Simulation summary

Fe3Am(BO3)4 (C2) was studied in r2SCAN+U, where its magnetic moment equals 0.00 μB per atom.
Ca₂Cu(AsO₄)₂·2H₂O (No. 14) was studied in r2SCAN, where its magnetic moment equals 0.05 μB per atom.
Within r2SCAN+U, FeO₆Sr₂Zr (No. 123) is found to have a magnetic moment of 0.40 μB per atom.
Within r2SCAN, FeMgP (No. 129) is found to have a magnetic moment of 0.00 μB per atom.
Within r2SCAN+rVV10, CrSe₄Ta₄ (No. 55) is found to have a magnetic moment of 0.00 μB per atom.
In₃RhY₄ (No. 123) was studied in r2SCAN, where its magnetic moment equals 0.00 μB per atom.
Within r2SCAN, Y5Ni2Pt (I4/mcm) is found to have a magnetic moment of 0.13 μB per atom.
Within r2SCAN, La4CoCu3 (P4/mmm) is found to have a magnetic moment of 0.00 μB per atom.
MnNa₃Sb₂Se₆ (No. 12) was studied in r2SCAN, where its magnetic moment equals 0.36 μB per atom.
FeRu₄Ta₅ (No. 123) was studied in r2SCAN, where its magnetic moment equals 0.12 μB per atom.
Within r2SCAN, Os₃Sc₂Si₃Zr (No. 38) is found to have a magnetic moment of 0.00 μB per atom.
Ga₄Zr₅ (No. 193) was studied in r2SCAN, where its magnetic moment equals 0.00 μB per atom.